crystal; system; functional; remark; activation enthalpy at 298 K (from separated reactants, singlet path) [kJ/mol]
gas-phase reaction Hf(CH3CH(CH3)O)4 + SiH3NHSiH3 → Hf(CH3CH(CH3)O)3(N(SiH3)2) + CH3CH(CH3)OH; "second reactant: a molecular model of an imide bridge; surface modeled: silicon nitride"; PW6B95-D3(BJ)//ωB97X-D3(BJ); "not checked against measurements; the saddle lies below the separated products"; -2.6